DFT results

Compound & Space group & Theory & HSE06 volume deformation potential of the minimum direct band gap [eV] \\
\hline
Rb2NaLiTe2 & Pccm, no. 49 & HSE06 under pressure (with r2SCAN+rVV10's cells and pressures) & -3.59 \\
Mg2NCl & R-3m, no. 166 & HSE06 under pressure (with r2SCAN's cells and pressures) & -6.80 \\
Ga6P7H3 & R3, no. 146 & HSE06 under pressure (with r2SCAN's cells and pressures) & -7.09 \\
Ba4NI4F & Pban, no. 50 & HSE06 under pressure (with r2SCAN+rVV10's cells and pressures) & 3.81 \\
Cs2TlNbTe4 & I-42m & HSE06 under pressure (with r2SCAN+rVV10's cells and pressures) & 0.15 \\
Ba2YGaTe5 & Cmc21 & HSE06 under pressure (with r2SCAN+rVV10's cells and pressures) & 2.01 \\
SrIn2S4 & Fddd & HSE06 under pressure (with r2SCAN's cells and pressures) & -1.56 \\
Cs5(N3)Se2 & I4/mcm, no. 140 & HSE06 under pressure (with r2SCAN's cells and pressures) & 0.65 \\
scheelite-type AgTcO4 & I41/a, no. 88 & HSE06 under pressure (with r2SCAN's cells and pressures) & 4.94 \\
SrSnS3 & Pnma & HSE06 under pressure (with r2SCAN's cells and pressures) & 1.36 \\
TlBiF6 & R-3, no. 148 & HSE06 under pressure (with r2SCAN's cells and pressures) & 5.04 \\
CsYMgTeSe2 & Cmcm, no. 63 & HSE06 under pressure (with r2SCAN+rVV10's cells and pressures) & 0.96 \\
Ca4LaSbTe4 & Cmcm, no. 63 & HSE06 under pressure (with r2SCAN's cells and pressures) & 2.83 \\